Ba3GaAlSn2 (space group Imm2)
functional: DFT-r2SCAN
bulk modulus B: 34 GPa

Ni3CdAl2 (space group P4/mmm)
functional: PET-OMat-S (machine-learned potential)
bulk modulus B: 134 GPa

Cr5Al (space group C2/m)
functional: DFT-PBEsol
bulk modulus B: 239 GPa

CsGeO6Br (space group P312)
functional: DFT-PBEsol
bulk modulus B: 60 GPa